1. monoclinic ordered In0.125Ga0.875N in No. 8, Tm_In defect, in equilibrium with the phases into which the crystal would decompose: r2SCAN with HSE06 band edges formation energy with Fermi level in mid gap 1.08 eV